First-principles data

crystal & symmetry & case & theory & remark & highest local vibrational mode (LVM) frequency with only this atom allowed to move [1/cm] & Einstein wavenumber along the intermediate principal axis (all other atoms fixed) [1/cm] & ν̃_E (softest axis, all other atoms fixed) [1/cm] \\
\hline
monoclinic ZrO2 & P2_1/c & C(O)-H(i), charge -1, at a 4-fold site of O, C1 symmetry, atom: the defect's C, with 1 H, 4 Zr and 2 O as neighbours & r2SCAN & the structure may be metastable in r2SCAN & 996 & 680 & 565 \\